Simulation summary

r2SCAN run on cubic WRe₄Al (F-43m, cubic) finished: D(E) averaged from about 0.4 eV below to about 0.4 eV above EF = 0.775 states/eV per atom
r2SCAN+rVV10 run on orthorhombic PtGe₂ (Pnnm, orthorhombic) finished: D(E) averaged from about 0.4 eV below to about 0.4 eV above EF = 0.352 states/eV per atom
PBEsol run on cubic TiFeIrGa (F-43m, cubic) finished: D(E) averaged from about 0.4 eV below to about 0.4 eV above EF = 0.342 states/eV per atom
MS0 run on Ti2TaMoCu2 (P21/m), 2 + 2 superlattice finished: D(E) averaged from about 0.4 eV below to about 0.4 eV above EF = 0.701 states/eV per atom
WC run on tetragonal CaUSi₄ (I-4m2, tetragonal), 1/1 SL finished: D(E) averaged from about 0.4 eV below to about 0.4 eV above EF = 1.155 states/eV per atom, spin polarization P close to the Fermi level = 36.55 %, largest local magnetic moment (spin contribution) = 1.646 μ_B
HSE06 run on monoclinic SrCaAgMg (Pm, monoclinic), 1/1 SL finished: D(E) averaged from about 0.4 eV below to about 0.4 eV above EF = 0.636 states/eV per atom
LDA run on monoclinic FeRuN₄ (P2/m, monoclinic), 1/1 SL finished: D(E) averaged from about 0.4 eV below to about 0.4 eV above EF = 0.637 states/eV per atom, frequency of the highest optical mode at Γ in the computed cell = 1078 cm-1
r2SCAN run on hexagonal MoRuCo (P6₃/mmc, hexagonal) (remark: doubtful: the average over energy may be far from the value at the Fermi level itself, and can even change the other way) finished: D(E) averaged from about 0.4 eV below to about 0.4 eV above EF = 0.697 states/eV per atom
LDA run on tetragonal MnCoRu₄Sb₂ (P4/mmm, tetragonal), 1/1 SL finished: D(E) averaged from about 0.4 eV below to about 0.4 eV above EF = 1.133 states/eV per atom, spin polarization P close to the Fermi level = -15.74 %, largest local magnetic moment (spin contribution) = 3.107 μ_B
SCAN run on orthorhombic Ca₂PdIrIn (Pmmm, orthorhombic), 1/1 SL finished: D(E) averaged from about 0.4 eV below to about 0.4 eV above EF = 0.425 states/eV per atom
TPSS run on orthorhombic ScHf₂As (Cmcm, orthorhombic) finished: D(E) averaged from about 0.4 eV below to about 0.4 eV above EF = 0.789 states/eV per atom
WC run on orthorhombic Sr₄RhAu (Pmmn, orthorhombic), 2/2 SL finished: D(E) averaged from about 0.4 eV below to about 0.4 eV above EF = 0.413 states/eV per atom